Calculated properties

We ran r²SCAN, intrinsic part, bands filled at 300 K on Ta4CN (P-3m1, No. 164) and found that its spin Hall conductivity in r2SCAN is -703 ħ/e S/cm and its spin Hall conductivity in r2SCAN with the spin along its own flow is 42 ħ/e S/cm.
When Hf5N4 (I4/m, No. 87) is calculated with r²SCAN, intrinsic part, bands filled at 300 K, the spin Hall conductivity in r2SCAN is -518 ħ/e S/cm and the spin Hall conductivity in r2SCAN with the spin along its own flow is 219 ħ/e S/cm.
When Hf5Ta7C8 (R3m, No. 160) is calculated with r²SCAN, intrinsic part, bands filled at 300 K, the spin Hall conductivity in r2SCAN is -1001 ħ/e S/cm and the spin Hall conductivity in r2SCAN with the spin along its own flow is 172 ħ/e S/cm.
We ran r²SCAN, intrinsic part, bands filled at 300 K on YW2Si2C (P4/mmm) and found that its spin Hall conductivity in r2SCAN is -413 ħ/e S/cm and its spin Hall conductivity in r2SCAN with the spin along its own flow is 165 ħ/e S/cm.
When Pt3In2Se2 (R-3m) is calculated with r²SCAN, intrinsic part, bands filled at 300 K, the spin Hall conductivity in r2SCAN is 501 ħ/e S/cm and the spin Hall conductivity in r2SCAN with the spin along its own flow is 552 ħ/e S/cm.
When Pa3Ge2 (P4/mbm) is calculated with r²SCAN, intrinsic part, bands filled at 300 K, the spin Hall conductivity in r2SCAN is 15 ħ/e S/cm and the spin Hall conductivity in r2SCAN with the spin along its own flow is 139 ħ/e S/cm.
We ran r²SCAN, intrinsic part, bands filled at 300 K on PaSn2Ge (P4/mmm, No. 123) and found that its spin Hall conductivity in r2SCAN is -393 ħ/e S/cm and its spin Hall conductivity in r2SCAN with the spin along its own flow is 86 ħ/e S/cm.
When Hf4Ta5C6 (Cm, No. 8) is calculated with r²SCAN, intrinsic part, bands filled at 300 K, the spin Hall conductivity in r2SCAN is -1036 ħ/e S/cm and the spin Hall conductivity in r2SCAN with the spin along its own flow is 187 ħ/e S/cm.
We ran r²SCAN, intrinsic part, bands filled at 300 K on HfTaWGe (Cmcm, No. 63) and found that its spin Hall conductivity in r2SCAN is -685 ħ/e S/cm and its spin Hall conductivity in r2SCAN with the spin along its own flow is 87 ħ/e S/cm.
When TaTe5 (Cmcm) is calculated with r²SCAN, intrinsic part, bands filled at 300 K, the spin Hall conductivity in r2SCAN is 232 ħ/e S/cm and the spin Hall conductivity in r2SCAN with the spin along its own flow is 230 ħ/e S/cm.
When tantalum monoxide (TaO) (Pm-3m, No. 221) is calculated with r²SCAN, intrinsic part, bands filled at 300 K, the spin Hall conductivity in r2SCAN is -136 ħ/e S/cm and the spin Hall conductivity in r2SCAN with the spin along its own flow is 0 ħ/e S/cm.
When Ta2ZnC (P63/mmc) is calculated with r²SCAN, intrinsic part, bands filled at 300 K, the spin Hall conductivity in r2SCAN is -778 ħ/e S/cm and the spin Hall conductivity in r2SCAN with the spin along its own flow is 121 ħ/e S/cm.
We ran r²SCAN, intrinsic part, bands filled at 300 K on lead molybdate (PbMoO4) (P2_1/c, No. 14) and found that its spin Hall conductivity in r2SCAN is -2 ħ/e S/cm and its spin Hall conductivity in r2SCAN with the spin along its own flow is 0 ħ/e S/cm.
We ran r²SCAN, intrinsic part, bands filled at 300 K on Bi6CdTe4 (P-3m1, No. 164) and found that its spin Hall conductivity in r2SCAN is 280 ħ/e S/cm and its spin Hall conductivity in r2SCAN with the spin along its own flow is 172 ħ/e S/cm.
We ran r²SCAN, intrinsic part, bands filled at 300 K on Pt3Ga2Sb (Cmcm, No. 63) and found that its spin Hall conductivity in r2SCAN is 340 ħ/e S/cm and its spin Hall conductivity in r2SCAN with the spin along its own flow is 342 ħ/e S/cm.
We ran r²SCAN, intrinsic part, bands filled at 300 K on HfTa2Bi (Cmcm, No. 63) and found that its spin Hall conductivity in r2SCAN is -618 ħ/e S/cm and its spin Hall conductivity in r2SCAN with the spin along its own flow is 392 ħ/e S/cm.
When Ta9WGa6C2 (P312) is calculated with r²SCAN, intrinsic part, bands filled at 300 K, the spin Hall conductivity in r2SCAN is -1402 ħ/e S/cm.